Calculated properties

* CuTe2Cl, ultrathin sheet, isotropic in-plane strain of +3.6%: HSE06+D3(BJ) ionisation energy 6.04 eV
* In2GaSe3, sheet, +1% uniaxial strain along a shortest lattice vector: WC ionisation energy 5.63 eV
* SnSSe, ultrathin sheet: HSEsol ionisation energy 6.71 eV
* GaSbSe2Te, ultrathin sheet, isotropic in-plane strain of +3%: DFT-PBEsol (remark: doubtful) ionisation energy 5.55 eV
* FeGaO2Br2, ultrathin sheet, lattice parameters set to FeGaO2Cl2 values: DFT-PBEsol (remark: doubtful) ionisation energy 6.06 eV
* SnBiSbTe4, ultrathin sheet: HSE06@PBE ionisation energy 5.19 eV
* RbF, sheet: WC ionisation energy 5.61 eV
* Sn3S4Se2, ultrathin sheet, isotropic in-plane strain of +1%: DFT-PBE (remark: doubtful) ionisation energy 6.06 eV
* BiCl3, ultrathin sheet, lattice parameters set to YCl3 values: DFT-PBEsol ionisation energy 7.65 eV
* As2Sb2STe5, ultrathin sheet: r2SCAN+D3(BJ) (remark: doubtful) ionisation energy 5.33 eV
* Bi2SeTe2, ultrathin sheet: DFT-HSE06 (remark: doubtful) ionisation energy 6.23 eV
* CdCoBr4, ultrathin sheet: DFT-PBE ionisation energy 6.23 eV